Crystal & Space group & Theory & Remark & Result \\
\hline
tetragonal CoAu6Al & P4/mmm & PET-OMat-S (machine-learned potential) & not the ground state & volume 17 Å³/atom \\
Ni7Si & Fm-3m & PBEsol & - & lattice constant a 6.924 Å; density 8.784 g/cm³; mean distance to the nearest neighbour 2.448 Å; shortest distance from Ni to its first shell of neighbours 2.448 Å; longest distance from Ni to its first shell of neighbours 2.448 Å \\